First-principles data

[r2SCAN] HfCuGe [I4/mmm]: electrons per atom (filled shells, Hf 5d) = 3.2, band centre from the Fermi level (filled shells, Hf 5d) = -2.43 eV, electrons per atom (filled shells, Cu 3d) = 9.7, band centre from the Fermi level (filled shells, Cu 3d) = -3.40 eV, electrons per atom (filled shells, Ge 4s) = 1.3, band centre from the Fermi level (filled shells, Ge 4s) = -9.42 eV